monoclinic HfO2 (-111) surface after fluorination (18.3 × 10¹⁴ F atoms/cm²), surface Hf atom (bonded to 4 F and 4 O; 2.2 Å below the adsorbate-free surface's top heavy atom) beside intact adsorbed hexafluoroacetylacetone (enol), θ = 0.76 nm⁻² by HSE06 ΔSCF on r2SCAN+rVV10 geometries (remark: its lab check passed, but had no case like this; the surface is metastable, as it has a lower form; its calibration, in a metal, may not carry over; a bond of the surface opens; less sure for a transition metal in a compound) => core-level Hf 4f7/2 binding energy (from the vacuum level of the adsorbate-free surface, calibrated to one measured line) 25.03 eV